Compound & Symmetry & Method & Remark & Incompressibility [GPa] \\
\hline
rubidium silver thallium iodide Rb2AgTlI4 & P2/m & LDA & - & 20 \\
ZrNb4 & C2/m & PBEsol & - & 156 \\
Ga2Ni2RuCuCr2 & C222 & PET-OMat-S (machine-learned potential) & not the ground state & 146 \\
KCdSbCl6 & P312 & optPBE-vdW & - & 19 \\
Ba4RhAsBrCl & P2/m & PET-MAD-S 1.6 (machine-learned potential) & - & 28 \\
PtNi3O6 & R3 & MACE-MPA-0 (machine-learned potential) & - & 146 \\
barium indium oxide Ba3InO & Pm-3m & BEEF-vdW & - & 31 \\
Ta-Pb compound Ta2Pb & Cmcm & HSE06 & - & 170 \\